Crystal & Space group & System & Functional & Remark & Anisotropic ¹⁸³W hyperfine coupling constant b (A∥ = a + 2b) [MHz] \\
\hline
monoclinic HfO2 & P2_1/c & W_Hf-Sn_Hf pair, charge -1, spin 1/2, about C1 symmetry, nucleus: W with 7 O at 2.03 to 2.18 Å, part of the defect and with the most spin & DD-PBE0 on HSE06 geometries & transition-metal guests' couplings missed their lab check; this charge is never the stable one; may be spin-contaminated; the orbital term is left out, and may be large; the isotropic part lacks core polarization & 19.2 \\
InGaZnO4 & P2/m & V_In-W_In pair, Ga and Zn ordered in rows, charge -1, spin 1/2, on the In site with 6 O at a mean 2.19 Å and the In site with 6 O at a mean 2.19 Å, about C1 symmetry, nucleus: W with 6 O at 1.81 to 2.16 Å, part of the defect and with the most spin & r²SCAN on HSE06 geometries & transition-metal guests' couplings missed their lab check; sensitive to the k-mesh; the orbital term is left out, and may be large; the isotropic part lacks core polarization; in a test radical the isotropic part was over 25% off the all-electron value & -29.6 \\